Crystal	Space group	System	Functional	Remark	Work function Φ [eV]
Co2Te2ClBr	Pmm2	sheet, 2 layers	LDA	doubtful	6.2
Ba2NiZn	R3m, No. 160	(11-20) slab, film thickness 4.3 Å	r²SCAN+rVV10	-	2.4